Task: estimate the r²SCAN + spin-orbit coupling result for HfAu3 (Pmmn) (with the a axis shorter than b) (remark: not checked against measurements).
Answer: specific Sharvin conductance, (111) plane 0.486 ×10¹⁵ S/m² and mean ballistic G/A, averaged over all planes 0.500 ×10¹⁵ S/m²